First-principles data

[PBEsol on HSE06 geometries] θ-Al2O3 (C2/m), V_{O}–V_{O} center, charge -1, spin 1/2, on the O site with 3 Al at a mean 1.83 Å and the O site with 3 Al at a mean 1.79 Å, about C1 symmetry, nucleus: Al with 3 O at 1.79 to 1.84 Å, 3.15 Å from the atom with the most spin (remark: the isotropic part lacks core polarization): isotropic ²⁷Al HFCC = 288 MHz, b(²⁷Al) = (A_∥ − A_iso)/2 = 12.0 MHz
[r2SCAN on HSE06 geometries] wurtzite AlN (P63mc), B on Al's site next to S on N's site, charge 0, spin 1/2, about Cs symmetry, nucleus: Al with 4 N at 1.86 to 1.90 Å, 4.81 Å from the atom with the most spin, mean of 2 alike (remark: this charge is never the stable one; the isotropic part lacks core polarization): isotropic ²⁷Al HFCC = 21.0 MHz, b(²⁷Al) = (A_∥ − A_iso)/2 = 0.86 MHz